Relaxed structures from a DFT study of interstitial F at the Ga core of the 30° Shockley partial in GaSb (F-43m)

They can include metastable forms and reference structures, such as a clean host or a free molecule. Learned potentials proposed many of the starting structures, and made any amorphous part.

The defect in the dipole's cell (FGa288Sb288, charge -1), relaxed in r2SCAN:
577
Lattice="23.1983 -21.2788 1.0439 21.9976 21.2788 -0.9209 0 0 17.3492" pbc="T T T"
Sb 13.518 10.18 -0.388
Ga 31.078 11.06 -0.307
Sb 18.605 6.637 -0.197
Sb 26.133 6.621 -0.159
Ga 21.117 7.511 -0.162
Ga 28.634 7.495 -0.208
Sb 28.594 10.15 -0.222
Sb 21.087 10.166 -0.176
Ga 23.596 11.045 -0.168
Ga 16.045 11.053 -0.25
Sb 16.072 13.716 -0.222
Ga 26.093 14.589 -0.164
Sb 23.706 3.084 -0.077
Ga 18.669 3.984 -0.125
Ga 26.202 3.967 -0.102
Sb 23.593 13.702 -0.132
Ga 18.596 14.595 -0.145
Sb 26.119 17.245 -0.085
Sb 18.661 17.253 -0.058
Ga 21.183 18.153 -0.028
Sb 14.018 -0.482 0.15
Ga 16.46 0.45 0.058
Ga 23.829 0.431 0.053
Ga 14.035 -3.145 0.305
Ga 29.067 -3.092 0.264
Sb 31.693 -7.501 0.433
Sb 34.231 -3.88 0.429
Ga 11.609 -6.83 0.504
Ga 34.213 -6.563 0.532
Sb 11.626 -4.215 0.51
Sb 9.078 -7.584 0.644
Ga 6.606 -3.126 0.774
Ga 36.779 -3.038 0.923
Sb 6.649 -0.448 0.934
Ga 4.212 0.483 1.046
Sb 44.6 -0.459 1.178
Ga 42.125 0.445 1.239
Sb 4.566 3.124 1.304
Sb 36.939 -0.395 1.393
Ga 7.121 3.991 1.374
Sb 7.18 6.652 1.478
Ga 37.315 4.044 1.608
Sb 37.356 6.686 1.661
Ga 9.716 7.503 1.691
Sb 12.359 3.046 1.831
Sb 34.833 3.219 1.809
Ga 32.374 7.554 1.824
Sb 32.339 10.197 1.834
Ga 12.257 11.099 1.753
Ga 14.865 3.977 1.949
Sb 14.812 6.636 1.863
Sb 17.313 10.176 1.934
Sb 10.367 -0.673 2.005
Ga 29.948 3.965 2.008
Sb 22.373 6.624 2.015
Sb 29.893 6.627 1.953
Ga 17.331 7.517 1.957
Ga 24.877 7.5 2.01
Sb 24.845 10.155 1.996
Ga 27.343 11.038 1.953
Ga 19.83 11.052 1.991
Sb 19.842 13.711 2.028
Sb 27.331 13.69 1.985
Ga 22.353 14.595 2.048
Sb 32.52 -0.446 2.124
Sb 19.939 3.091 2.066
Sb 27.456 3.089 2.072
Ga 22.442 3.969 2.078
Sb 22.403 17.253 2.135
Ga 24.909 18.152 2.113
Sb 25.132 -0.453 2.213
Ga 20.095 0.442 2.242
Ga 27.625 0.437 2.172
Ga 22.771 -17.266 2.343
Sb 17.608 -0.45 2.288
Ga 12.735 0.439 2.262
Sb 20.272 -18.168 2.371
Sb 22.833 -14.61 2.429
Ga 25.342 -13.724 2.44
Ga 22.828 -6.641 2.439
Sb 22.769 -3.987 2.37
Ga 17.752 -3.104 2.395
Ga 25.271 -3.104 2.374
Ga 17.846 -13.713 2.494
Sb 17.851 -11.062 2.522
Sb 25.368 -11.066 2.472
Ga 20.347 -10.178 2.473
Ga 27.883 -10.185 2.519
Sb 20.327 -7.525 2.456
Sb 27.877 -7.527 2.492
Ga 15.311 -6.664 2.537
Sb 15.271 -4.009 2.482
Sb 30.353 -3.978 2.478
Ga 32.867 -3.057 2.525
Ga 30.392 -6.636 2.575
Ga 10.336 -3.262 2.616
Ga 34.811 0.703 2.64
Sb 32.942 -11.096 2.685
Ga 12.847 -10.228 2.667
Sb 12.833 -7.583 2.696
Sb 35.478 -7.501 2.739
Ga 7.825 -6.711 2.828
Sb 7.84 -4.068 2.887
Ga 38.013 -6.657 2.979
Ga 8.111 0.455 2.994
Sb 38.07 -3.999 3.064
Ga 40.617 -3.128 3.164
Sb 3.051 -0.458 3.219
Ga 0.578 0.456 3.284
Sb 40.895 -0.474 3.393
Ga 38.427 0.392 3.49
Sb 8.432 3.071 3.529
Sb 38.56 3.084 3.712
Ga 36.1 7.552 3.846
Ga 10.998 3.886 3.923
Sb 10.995 6.577 3.893
Ga 33.639 4.144 4.007
Sb 33.594 6.758 3.999
Ga 13.516 7.502 4.005
Sb 13.518 10.181 3.951
Ga 31.098 11.059 4.03
Sb 31.213 3.067 4.138
Sb 18.599 6.63 4.142
Ga 28.63 7.519 4.124
Sb 28.6 10.171 4.108
Ga 16.041 11.062 4.091
Sb 16.061 13.727 4.123
Sb 16.15 3.091 4.161
Ga 18.665 3.974 4.216
Ga 26.204 3.958 4.249
Sb 26.138 6.617 4.171
Ga 21.113 7.507 4.178
Sb 21.089 10.164 4.161
Ga 23.598 11.046 4.168
Sb 23.605 13.705 4.203
Ga 18.585 14.597 4.201
Ga 26.11 14.594 4.173
Sb 26.157 17.254 4.249
Ga 31.273 0.402 4.299
Sb 23.709 3.087 4.256
Sb 18.64 17.254 4.296
Ga 21.159 18.152 4.318
Sb 21.392 -0.451 4.396
Sb 28.802 -0.458 4.397
Ga 16.293 0.446 4.427
Ga 23.878 0.437 4.375
Sb 23.999 -18.16 4.508
Ga 26.519 -17.259 4.525
Ga 21.508 -3.103 4.529
Sb 13.792 -0.475 4.544
Ga 19.035 -17.273 4.558
Sb 19.083 -14.615 4.645
Sb 26.594 -14.603 4.613
Ga 21.58 -13.725 4.607
Sb 21.598 -11.068 4.639
Ga 24.103 -10.184 4.637
Sb 24.086 -7.529 4.618
Ga 26.596 -6.651 4.646
Ga 19.073 -6.646 4.626
Sb 19.017 -3.993 4.561
Sb 26.541 -3.998 4.566
Ga 14.009 -3.125 4.645
Ga 29.046 -3.099 4.609
Ga 29.118 -13.723 4.68
Sb 29.156 -11.059 4.702
Ga 16.6 -10.184 4.702
Sb 16.581 -7.534 4.691
Sb 14.118 -11.09 4.801
Ga 31.682 -10.176 4.825
Sb 31.698 -7.5 4.769
Ga 11.546 -6.652 4.849
Sb 34.248 -3.878 4.769
Ga 34.22 -6.561 4.868
Sb 11.522 -3.98 4.862
Sb 9.07 -7.571 4.977
Ga 6.668 -3.141 5.104
Ga 36.826 -3.091 5.24
Sb 6.917 -0.475 5.211
Ga 34.919 0.667 5.152
Ga 4.417 0.454 5.336
Sb 44.511 -0.458 5.551
Ga 42.033 0.448 5.63
Sb 4.595 3.112 5.631
Sb 37.203 -0.481 5.677
Ga 7.136 3.983 5.692
Sb 7.191 6.647 5.803
Ga 37.387 4.049 5.905
Sb 34.95 3.148 6.038
Sb 37.357 6.692 5.996
Ga 9.723 7.503 6.022
Ga 12.256 11.102 6.09
Sb 12.321 3.027 6.188
Sb 14.799 6.62 6.205
Ga 32.362 7.53 6.223
Sb 32.337 10.195 6.179
Ga 14.847 3.953 6.294
Ga 30.03 3.996 6.319
Sb 29.864 6.65 6.285
Ga 17.322 7.507 6.294
Ga 24.884 7.498 6.341
Sb 17.31 10.168 6.268
Sb 24.845 10.153 6.332
Ga 19.829 11.045 6.326
Ga 27.345 11.029 6.293
Sb 27.327 13.681 6.33
Sb 32.746 -0.368 6.411
Sb 19.947 3.093 6.402
Sb 27.492 3.106 6.404
Ga 22.448 3.969 6.415
F 32.404 4.848 6.397
Sb 22.38 6.624 6.351
Sb 19.846 13.704 6.361
Ga 22.357 14.593 6.379
Ga 24.919 18.157 6.436
Ga 20.124 0.443 6.538
Sb 22.412 17.252 6.461
Sb 17.644 -0.453 6.558
Sb 25.097 -0.457 6.577
Ga 27.569 0.457 6.55
Sb 20.247 -18.165 6.722
Ga 22.754 -17.266 6.69
Sb 22.765 -3.989 6.713
Ga 17.756 -3.105 6.719
Ga 25.266 -3.107 6.715
Sb 22.826 -14.609 6.769
Ga 17.845 -13.71 6.829
Ga 25.335 -13.716 6.78
Sb 25.368 -11.059 6.81
Ga 20.349 -10.177 6.813
Sb 20.325 -7.523 6.8
Sb 27.886 -7.516 6.829
Ga 22.825 -6.643 6.781
Sb 15.276 -4.009 6.802
Sb 30.375 -3.956 6.807
Ga 32.889 -3 6.847
Ga 12.568 0.422 6.763
Sb 17.854 -11.058 6.862
Ga 27.885 -10.176 6.859
Ga 15.32 -6.663 6.861
Ga 30.406 -6.619 6.907
Sb 32.943 -11.097 7.021
Ga 12.836 -10.223 6.963
Sb 12.839 -7.582 6.959
Sb 35.472 -7.499 7.081
Ga 10.307 -3.258 7.141
Ga 7.82 -6.724 7.173
Ga 38.003 -6.65 7.335
Sb 7.817 -4.084 7.261
Sb 38.046 -3.989 7.44
Ga 40.589 -3.114 7.517
Sb 3.107 -0.451 7.479
Ga 7.939 0.481 7.499
Ga 0.631 0.457 7.561
Sb 10.29 -0.666 7.753
Sb 40.768 -0.451 7.792
Ga 38.281 0.488 7.936
Sb 8.394 3.093 7.885
Ga 33.442 4.161 7.991
Sb 38.516 3.145 8.095
Sb 10.985 6.584 8.235
Ga 36.146 7.596 8.205
Ga 10.977 3.898 8.272
Ga 13.51 7.504 8.343
Sb 13.517 10.181 8.286
Sb 33.662 6.769 8.379
Ga 16.045 11.053 8.426
Ga 31.083 11.064 8.35
Sb 16.169 3.088 8.496
Ga 18.672 3.984 8.549
Sb 18.607 6.637 8.478
Sb 26.125 6.616 8.518
Ga 21.119 7.51 8.513
Ga 28.616 7.505 8.454
Sb 21.089 10.166 8.499
Sb 28.595 10.158 8.455
Ga 23.598 11.044 8.505
Sb 16.072 13.717 8.456
Sb 23.595 13.702 8.543
Ga 18.595 14.596 8.531
Ga 26.095 14.587 8.511
Ga 31.399 0.444 8.582
Sb 23.709 3.085 8.598
Sb 31.121 3.062 8.55
Ga 26.207 3.959 8.553
Sb 26.121 17.244 8.59
Sb 18.659 17.254 8.618
Ga 21.181 18.154 8.647
Sb 28.9 -0.461 8.684
Sb 21.34 -0.449 8.747
Ga 23.83 0.433 8.726
Ga 16.462 0.451 8.733
Sb 24.011 -18.16 8.837
Ga 26.53 -17.262 8.85
Sb 14.019 -0.481 8.824
Ga 19.019 -17.271 8.919
Sb 26.6 -14.605 8.941
Ga 21.576 -13.725 8.947
Sb 19.005 -3.984 8.901
Sb 26.548 -3.994 8.902
Ga 21.498 -3.099 8.868
Ga 29.056 -3.102 8.938
Sb 19.078 -14.612 8.985
Ga 29.126 -13.733 9.01
Sb 21.6 -11.068 8.977
Sb 29.157 -11.066 9.037
Ga 16.601 -10.171 9.039
Ga 24.104 -10.183 8.976
Sb 16.572 -7.522 9.032
Sb 24.092 -7.528 8.955
Ga 19.065 -6.637 8.966
Ga 26.602 -6.647 8.981
Ga 14.036 -3.144 8.98
Sb 14.107 -11.04 9.132
Sb 31.692 -7.5 9.107
Sb 34.225 -3.873 9.105
Ga 31.681 -10.177 9.161
Ga 11.609 -6.828 9.177
Ga 34.21 -6.557 9.208
Sb 11.628 -4.214 9.184
Sb 9.077 -7.581 9.317
Ga 6.608 -3.129 9.448
Ga 36.77 -3.025 9.599
Sb 6.65 -0.451 9.609
Ga 4.214 0.482 9.72
Sb 44.598 -0.458 9.854
Ga 42.122 0.446 9.917
Sb 4.567 3.123 9.979
Ga 7.122 3.991 10.048
Sb 36.924 -0.379 10.069
Sb 7.18 6.653 10.152
Sb 34.735 3.244 10.343
Ga 37.24 4.033 10.287
Sb 37.367 6.679 10.343
Ga 9.716 7.503 10.366
Ga 12.257 11.101 10.427
Sb 12.36 3.046 10.505
Sb 14.812 6.636 10.537
Ga 32.362 7.598 10.525
Sb 32.332 10.23 10.514
Ga 14.867 3.977 10.623
Sb 29.894 6.629 10.609
Ga 17.332 7.517 10.631
Sb 17.314 10.175 10.609
Ga 27.345 11.038 10.629
Sb 10.368 -0.673 10.679
Sb 19.942 3.092 10.742
Sb 27.442 3.087 10.749
Ga 29.925 3.966 10.716
Sb 22.373 6.624 10.693
Ga 24.876 7.5 10.684
Sb 24.846 10.155 10.671
Ga 19.831 11.052 10.665
Sb 19.843 13.711 10.703
Sb 27.332 13.69 10.663
Ga 22.354 14.595 10.722
Sb 32.541 -0.44 10.821
Ga 27.627 0.434 10.841
Ga 22.445 3.97 10.753
Sb 22.403 17.253 10.809
Ga 24.91 18.151 10.787
Sb 25.133 -0.454 10.886
Ga 12.736 0.439 10.937
Ga 20.097 0.443 10.917
Ga 22.768 -17.266 11.023
Sb 22.769 -3.987 11.045
Ga 25.271 -3.105 11.049
Sb 17.61 -0.448 10.963
Sb 20.268 -18.167 11.056
Sb 22.833 -14.61 11.103
Ga 25.342 -13.724 11.115
Sb 25.368 -11.066 11.147
Ga 20.348 -10.178 11.148
Sb 20.328 -7.524 11.131
Ga 22.828 -6.641 11.115
Ga 17.754 -3.101 11.07
Ga 17.852 -13.714 11.175
Sb 17.852 -11.061 11.195
Ga 27.882 -10.185 11.194
Sb 27.877 -7.527 11.167
Ga 15.313 -6.659 11.212
Ga 30.392 -6.634 11.249
Sb 15.273 -4.005 11.158
Sb 30.355 -3.976 11.15
Ga 32.869 -3.052 11.21
Ga 12.849 -10.219 11.339
Ga 10.337 -3.262 11.291
Ga 34.81 0.783 11.306
Sb 32.942 -11.095 11.359
Sb 12.834 -7.576 11.371
Sb 35.477 -7.499 11.412
Ga 7.827 -6.713 11.503
Sb 7.841 -4.069 11.562
Ga 38.01 -6.649 11.654
Sb 38.064 -3.988 11.739
Ga 8.112 0.454 11.668
Ga 40.612 -3.124 11.839
Sb 3.052 -0.458 11.893
Ga 0.579 0.456 11.958
Sb 40.885 -0.469 12.069
Ga 38.416 0.399 12.165
Sb 8.433 3.07 12.203
Sb 38.52 3.09 12.385
Ga 36.11 7.554 12.52
Ga 10.999 3.886 12.597
Ga 33.659 4.148 12.586
Sb 10.995 6.577 12.567
Sb 13.518 10.181 12.624
Sb 33.592 6.763 12.676
Ga 13.516 7.502 12.678
Ga 31.089 11.067 12.708
Sb 16.15 3.091 12.836
Sb 31.223 3.097 12.845
Sb 18.599 6.63 12.818
Sb 26.144 6.623 12.849
Ga 28.644 7.509 12.783
Sb 21.089 10.165 12.835
Sb 28.599 10.164 12.787
Ga 23.598 11.047 12.842
Ga 16.041 11.063 12.764
Sb 16.061 13.728 12.795
Ga 26.11 14.594 12.849
Sb 23.704 3.086 12.937
Ga 18.665 3.974 12.89
Ga 26.195 3.966 12.912
Ga 21.111 7.507 12.854
Sb 23.605 13.705 12.878
Ga 18.586 14.598 12.874
Sb 26.158 17.255 12.925
Ga 23.88 0.435 13.047
Ga 31.281 0.416 12.987
Sb 18.64 17.255 12.967
Ga 21.159 18.152 12.991
Sb 21.393 -0.451 13.071
Sb 28.81 -0.453 13.067
Ga 16.293 0.446 13.102
Sb 24.002 -18.16 13.184
Ga 19.006 -17.275 13.236
Ga 26.522 -17.259 13.2
Sb 19.017 -3.992 13.236
Sb 26.545 -3.993 13.241
Ga 21.508 -3.103 13.204
Sb 13.792 -0.475 13.219
Sb 19.089 -14.616 13.322
Sb 26.595 -14.603 13.288
Ga 21.585 -13.725 13.283
Sb 21.599 -11.067 13.314
Ga 24.104 -10.182 13.312
Sb 24.088 -7.527 13.293
Ga 19.074 -6.645 13.301
Ga 26.598 -6.648 13.32
Ga 14.009 -3.125 13.321
Ga 29.052 -3.096 13.282
Ga 29.119 -13.722 13.354
Sb 29.156 -11.059 13.377
Ga 16.602 -10.184 13.375
Sb 16.582 -7.534 13.365
Sb 31.698 -7.5 13.443
Sb 34.249 -3.884 13.445
Sb 14.118 -11.09 13.472
Ga 31.682 -10.176 13.5
Ga 11.547 -6.651 13.525
Ga 34.22 -6.566 13.544
Sb 11.522 -3.98 13.538
Sb 9.069 -7.565 13.661
Ga 6.669 -3.142 13.779
Ga 34.899 0.712 13.82
Ga 36.818 -3.077 13.915
Sb 6.918 -0.475 13.885
Ga 4.418 0.454 14.01
Sb 44.51 -0.458 14.225
Ga 42.031 0.449 14.302
Sb 4.598 3.112 14.305
Sb 37.178 -0.459 14.352
Ga 7.138 3.983 14.367
Sb 7.192 6.647 14.477
Ga 37.342 4.055 14.582
Sb 34.869 3.208 14.72
Sb 37.363 6.694 14.667
Ga 9.723 7.502 14.696
Ga 12.258 11.099 14.764
Sb 12.32 3.027 14.862
Sb 14.798 6.62 14.88
Ga 32.359 7.565 14.873
Sb 17.31 10.168 14.942
Sb 32.338 10.205 14.865
Ga 14.846 3.953 14.968
Ga 29.947 3.981 14.984
Sb 22.379 6.624 15.027
Sb 29.881 6.637 14.956
Ga 17.32 7.507 14.969
Ga 24.885 7.499 15.017
Sb 24.843 10.154 15.008
Ga 19.828 11.046 15
Ga 27.343 11.027 14.969
Sb 19.846 13.704 15.034
Sb 27.326 13.68 15.007
Sb 32.756 -0.371 15.086
Sb 19.943 3.091 15.079
Sb 27.459 3.089 15.083
Ga 22.442 3.97 15.093
Ga 22.357 14.593 15.053
Sb 22.412 17.252 15.134
Ga 24.918 18.159 15.11
Sb 17.643 -0.455 15.233
Ga 20.123 0.442 15.213
Ga 27.576 0.436 15.225
Sb 25.096 -0.456 15.252
Sb 20.244 -18.165 15.389
Ga 22.752 -17.265 15.361
Sb 22.83 -14.609 15.445
Sb 22.766 -3.988 15.388
Ga 17.755 -3.108 15.394
Ga 25.268 -3.107 15.389
Ga 12.567 0.422 15.438
Ga 17.853 -13.708 15.502
Ga 25.338 -13.715 15.455
Sb 17.853 -11.058 15.536
Sb 25.369 -11.058 15.484
Ga 20.35 -10.177 15.488
Ga 27.886 -10.175 15.533
Sb 20.325 -7.523 15.475
Sb 27.888 -7.514 15.504
Ga 15.318 -6.668 15.537
Ga 22.826 -6.642 15.456
Sb 15.275 -4.013 15.477
Sb 30.379 -3.954 15.482
Ga 32.894 -3.006 15.524
Ga 12.848 -10.229 15.64
Sb 12.837 -7.587 15.635
Ga 30.408 -6.618 15.582
Sb 32.944 -11.097 15.695
Sb 35.474 -7.503 15.755
Ga 10.306 -3.258 15.817
Ga 7.817 -6.72 15.853
Sb 7.816 -4.081 15.939
Ga 38.004 -6.648 16.005
Sb 38.048 -3.986 16.107
Ga 40.591 -3.115 16.19
Sb 3.108 -0.45 16.153
Ga 0.631 0.457 16.234
Ga 7.938 0.481 16.174
Sb 10.29 -0.665 16.428
Sb 40.768 -0.452 16.465
Ga 38.279 0.482 16.604
Sb 8.394 3.093 16.56
Sb 38.514 3.14 16.747
Ga 10.977 3.898 16.947
Sb 10.984 6.583 16.91
Ga 36.108 7.556 16.86
Ga 33.651 3.996 16.954
Sb 33.624 6.657 16.995
Ga 13.509 7.503 17.018
Ga 31.406 0.477 17.226
Sb 16.166 3.087 17.171
Sb 31.179 3.12 17.16
Sb 21.339 -0.451 17.422
Sb 28.911 -0.444 17.365
Sb 24.012 -18.16 17.507
Ga 26.532 -17.262 17.522
Ga 21.495 -3.103 17.542
Ga 19.019 -17.271 17.582
Sb 26.601 -14.605 17.615
Ga 21.579 -13.724 17.621
Sb 24.096 -7.523 17.629
Ga 19.058 -6.644 17.641
Sb 19.002 -3.989 17.576
Sb 26.555 -3.984 17.577
Sb 19.079 -14.612 17.659
Ga 29.127 -13.733 17.684
Sb 21.602 -11.066 17.651
Sb 29.158 -11.066 17.711
Ga 16.589 -10.19 17.715
Ga 24.107 -10.18 17.651
Sb 16.564 -7.536 17.707
Ga 26.606 -6.64 17.656
Sb 14.093 -11.071 17.811
Ga 31.681 -10.178 17.835
